Crystal & Symmetry & Case & Functional & Result \\
\hline
PbClI & P3m1 & isolated sheet, 1-layer & r2SCAN+rVV10 & average nearest-neighbor distance 3.025 Å; distance between the outermost atomic planes 3.370 Å; length of lattice vector a 4.439 Å \\
Mg2ZnO3 & Cmc21 & (110) surface, 9.8 Å film & HSE06 & average nearest-neighbor distance 1.929 Å; slab thickness d between the centres of the outermost atoms 8.108 Å; smallest interatomic separation 1.874 Å \\